First-principles data

Compound, Case, Functional, Remark, Activation energy for reaction out of the adsorbed state from the Arrhenius equation at 400 °C [eV], log10 of the rate constant from the adsorbed state in s⁻¹ at 400 °C, "lg(k_rev/s⁻¹), T = 400 °C", log10 of the reactive sticking coefficient at 400 °C
amorphous SiO2 with 4.1 OH/nm², "reaction O-H* + MoCl5 → O-MoCl4* + HCl at a full inhibitor layer of benzotriazole (bound by benzotriazole + OH* → C6H4N3* + H2O; 2.1 per nm²), less one molecule per cell,, supercell area 1.45 nm², p_gas = 10 Pa", transition-state theory on rev-vdW-DF2//r2SCAN+rVV10, not checked against measurements; one patch of a glass that a learned potential made; the reference layer relaxed to a lower form; the slab has a lower form; with estimated vibrations, 0.75, 7.6, 10.8, -4.0